According to r2SCAN-D4//ωB97X-D3(BJ), the gas-phase dissociation Cu(nacnac)(C2H4) → Cu(nacnac) + C2H4 (nacnac: N,N'-dimethyl-2,4-pentanediiminato) (remark: not checked against measurements) has a D_0 of 1.70 eV.
According to HISS, the Cd(Ga)–Mg(Ga) pair in wurtzite GaN (space group P63mc) (net spin 2 μB at charge 0 and 1 μB at charge -1) (remark: such values missed their lab check) has an E_rel (q = 0, from the q = -1 geometry) of 0.46 eV, a Huang–Rhys factor in charge state 0, starting from the geometry of charge state -1 of 11, a ħω_eff, charge state q = 0, along the 0/-1 configuration coordinate of 32 meV, an E_rel (q = -1, from the q = 0 geometry) of 0.61 eV, a Huang–Rhys factor in charge state -1, starting from the geometry of charge state 0 of 14 and a ħω_eff, charge state q = -1, along the 0/-1 configuration coordinate of 38 meV.
According to r2SCAN+rVV10, a t-HfO2 (112) slab in vacuum (P42/nmc, 8 cation layers) (indexed on a 3.6 × 3.6 × 5.2 Å cell, with 1 H2O taken up on each face per 36 Å² cell) (remark: not checked against measurements; it may have no barrier to the lower form; only metastable) has a magnitude of the in-plane cation off-centering relative to the anions at the slab center of 0.052 Å and a magnitude of the relative cation–anion displacement along the surface normal in the middle of the slab of 0.000 Å.
At the r2SCAN+rVV10 level, the reaction Mg-O-H* + SiMe3(NMe2) → Mg-O-SiMe3* + HNMe2 (next cycle's ligand exchange; following O-H* + MgCp2 → O-Mg(C5H5)* + CpH and then O-Mg(C5H5)* + H2O → O-Mg(OH)* + CpH; the grafted Mg is bonded to two O and one OH of the surface) on α-cristobalite SiO2(101) surface with 4.9 single silanol groups/nm² (1.63 nm² cell) (remark: not checked against measurements; the reference surface relaxed to a lower form; the starting fragment isn't quite the equation's) shows a binding energy of the reactant to the surface (negative if bound) of -1.05 eV.
According to DFT-LDA, polar orthorhombic (Pca21) ZrO2 with Ba on 6.25% of the cation sites and Nb on 12.5% of the cation sites (stress-free, one quasi-random Zr26Nb4Ba2O64 cell, uniform polarization reversal with oxygen crossing the cation planes, through Pbcm) (remark: the same calculation in r2SCAN+rVV10 missed its lab check; real films switch at far lower fields) has an intrinsic switching field from the maximum slope of the energy path, forward of 12.8 MV/cm and an intrinsic coercive field from the maximum slope of the switching path, backward of 14.4 MV/cm.
At the HSE06 ΔSCF on r2SCAN geometries level, the P(In)–S(P) pair in ZB InP (charge +1, atom: In with 1 S at 2.52 Å and 3 P at 2.53 to 2.55 Å, 2.5 Å from the defect) (remark: such values missed their lab check, which had only other elements; one k-point can split like atoms by about 0.3 eV) shows an In 3d binding energy shift with respect to the pristine bulk of 0.34 eV.
According to rev-vdW-DF2//r2SCAN+rVV10, the etch step *RuBr + *Br → RuBr2(g) (the Ru is an adatom, and takes Br from the terrace) on Ru(10-10) with 1.1 Br per nm² on its terrace (0.92 nm² cell) (remark: not checked against measurements; a structure isn't fully relaxed; its electronic state is in doubt; r2SCAN+rVV10's magnetism here may be an artefact) has a ΔE to the adsorbed final state, prior to desorption of -0.02 eV.
According to ωB97M-V/SMD//B3LYP-D4 with 12 explicit outer waters, the formation of neutral [Y(C2O4)(OH)(H2O)5] plus H2O and H⁺ from the [Y(C2O4)(H2O)7]⁺ cation in water (ligand, in any protonation state: oxalate) (remark: this method missed its lab check; the method's mean absolute error on like measurements is 1.6 log units) has an acid dissociation constant (pKa) at 25 °C of 7.6 and a standard molar Gibbs energy of reaction at 25 °C of 43.1 kJ mol⁻¹.
According to r2SCAN+rVV10, an unsupported 10-cation-layer slab model of the (10-10) surface of α-Ga2O3 (corundum, R-3c) (indexed on a 5.0 × 5.0 × 13.4 Å cell, with 3 H2O taken up on each face per 67 Å² cell) (remark: not checked against measurements) has a mean d(M–O_2c) at the surface of 1.83 Å, an average Bader charge of 2-fold coordinated surface O of -1.23 e, a mean d(M–O_3c) at the surface of 1.95 Å, an average Bader charge of 3-fold coordinated surface O of -1.29 e, a mean d(M–OH) for surface OH bonded to 1 cation of 1.90 Å and a mean Bader charge of surface μ_1-OH of -0.68 e.
At the TASK level, an O vacancy with added 2 H near the interface of amorphous Al2O3 on SnO(001) (2.7 Å into the SnO from interface 1) (remark: one site in one model; the passivant doesn't stay bonded at the defect; includes a wider rearrangement of the stack; the same calculation in HSE06 missed its lab check) shows an Et − Ev (+3/+2), SnO of 0.18 eV.
At the DFT-LDA level, a perovskite cell of 8 CaTiO3 units with co-substitution of 1 Ca by Na and 1 Ti by Nb (one quasi-random cell, stress-free) (remark: not checked against measurements; the perovskite cell's tilts and polarity may come from its cation order) shows an energy of formation from the perovskites, 0.875 CaTiO3 + 0.125 NaNbO3 of 22.8 meV per formula unit.
At the transition-state theory on r2SCAN+rVV10 level, the reaction Zn-O + NH3 → Zn-NH2 + H-O of one molecule with one Zn-O bond in a-InGaZnO4 (at one 1.95 Å bond picked for a low transition state and for a low product, with the attacked Zn bonded to 4 O, and the leaving O to 2 Zn, 1 Ga and 1 In at angles of 90°, 104° and 157° to the bond) (remark: not checked against measurements; a learned potential made the glass; other bonds change too; includes the molecule's move from another atom, where it may react more easily; rough, as the saddle's unstable mode wasn't resolved; the attacked bond doesn't fully break; a higher saddle may lie on the way; no tunnelling or back reaction) shows a log10(A/s⁻¹) at 25 °C (ZPE term included in A) of 13.6, a log10(A/s⁻¹) at 400 °C (ZPE term included in A) of 13.2 and a log10(A/s⁻¹) at 900 °C (ZPE term included in A) of 13.2.